Computed values

compound & system & method & remark & result \\
\hline
Mn at the Ir/TiN coincidence phase boundary with (111) planes facing each other and Ti-terminated TiN & interfacial solute density of one atom per 1.02 nm², 16:13 surface cells in coincidence at 13.9°, TiN side strained by 0.8% and 0.8% & DFT-r2SCAN & not checked against measurements; an idealized interface, with no sites tried inside the TiN; the conductor would break within itself first & E_seg,FS (solute, bulk Ir substitutional site to Ir fracture surface, negative if bound) -0.30 eV \\
Sc-doped Ir Σ5 (210)[001] symmetric tilt grain boundary (fcc) & solute coverage of one atom per 0.83 nm² & DFT-r2SCAN & not checked against measurements; the fracture surfaces are metastable & solute segregation energy at the fracture surface, lowest-energy site of both surfaces, relative to a substitutional site in bulk Ir (negative means attraction to the surface) -1.42 eV \\